Computed values

When the surface reaction MoBr<sub>2</sub>(ads) + H(ads) → MoBr(ads) + HBr(ads) on Mo(321) is calculated with rev-vdW-DF2 (remark: this method missed its lab check; the path may rise further; only an estimate, as no saddle converged), the reaction barrier referenced to the separately adsorbed reactants is 3.29 eV.
When the elementary step cyclo[C(C(CH)(CH<sub>2</sub>))CCHC(CH<sub>3</sub>)CHCH]* + O* -> cyclo[C(C(CH)(CH<sub>2</sub>))CCHC(CH<sub>2</sub>)CHCH]* + OH* on the Ru(10-15) surface is calculated with rev-vdW-DF2 (remark: this method missed its lab check), the reaction barrier referenced to the separately adsorbed reactants is 1.66 eV.